compound, case, method, result
the first transition state in the aqueous oxidation of the Si-Ge bond of Si(OH)3-GeH3 (a cluster model of SiGe) by peracetic acid, "3 further explicit waters, etchant at 1 mol/L, multistep oxidation; at this point: Si-O forms and H transfer", B3LYP-D4/C-PCM, Si-Ge bond distance (bond to the leaving group) 2.424 angstrom; magnitude of the imaginary frequency ν‡ 150 cm^-1; Si···O distance for the bond being formed 1.907 angstrom; entering group–reaction centre–leaving group angle 81 deg
second transition state in the aqueous cleavage of the Si-Ge bond of Si(GeH3)(OH)2-GeH3 (a cluster model of SiGe) by water (helped by F⁻), "3 further explicit waters, etchant at 1 mol/L, direct path with no adduct; at this point: H transfer", B3LYP-D4/C-PCM, Si-Ge bond distance (bond to the leaving group) 4.421 angstrom; magnitude of the imaginary frequency ν‡ 932 cm^-1
second intermediate in the aqueous cleavage of the Si-Ge bond of Si(GeH3)F2-GeH3 (a cluster model of SiGe) by F⁻, "3 further explicit waters, etchant at 1 mol/L, associative path; at this point: with the bond broken and a new group on the center", B3LYP-D4/C-PCM, Si-Ge bond distance (bond to the leaving group) 4.267 angstrom
second transition state in the aqueous oxidation of the Si-Ge bond of SiH2(OH)-GeH3 (a cluster model of SiGe) by peracetic acid, "3 further explicit waters, etchant at 1 mol/L, multistep oxidation; at this point: 2 H transfers", B3LYP-D4/C-PCM, Si-Ge bond distance (bond to the leaving group) 2.412 angstrom; magnitude of the imaginary frequency ν‡ 365 cm^-1
intermediate in the aqueous oxidation of the Si-Ge bond of Si(GeH3)(OH)2-GeH3 (a cluster model of SiGe) by peracetic acid with HF, "3 further explicit waters, etchant at 1 mol/L, its parts already together, multistep oxidation; at this point: adduct", B3LYP-D4/C-PCM, Si-Ge bond distance (bond to the leaving group) 2.407 angstrom
intermediate in the aqueous oxidation of the Si-Ge bond of SiH(GeH3)F-GeH3 (a cluster model of SiGe) by peracetic acid, "3 further explicit waters, etchant at 1 mol/L, multistep oxidation; at this point: adduct", B3LYP-D4/C-PCM, "Si-Ge bond distance (bond to the leaving group) 2.406 angstrom; length of the new Si-O bond 2.001 angstrom; ∠(new bond, bond to LG) 83 deg"
first intermediate in the aqueous oxidation of the Si-Ge bond of SiH2(OH)-GeH3 (a cluster model of SiGe) by peracetic acid, "3 further explicit waters, etchant at 1 mol/L, multistep oxidation; at this point: adduct", B3LYP-D4/C-PCM, Si-Ge bond distance (bond to the leaving group) 2.412 angstrom
transition state in the aqueous oxidation of the Si-Ge bond of Si(GeH3)(OH)2-GeH3 (a cluster model of SiGe) by Cl2, "3 further explicit waters, etchant at 1 mol/L, one-step oxidation; at this point: Si-Cl forms, Ge-Cl forms, Si-Ge breaks and Cl-Cl breaks", B3LYP-D4/C-PCM, Si-Ge bond distance (bond to the leaving group) 2.561 angstrom; magnitude of the imaginary frequency ν‡ 198 cm^-1; Si···Cl distance for the bond being formed 2.913 angstrom; entering group–reaction centre–leaving group angle 62 deg